Computed values

Ti3NbCo8Al4 (Pm-3m) by DFT-PBEsol -> V/N 12.2 Å³ per atom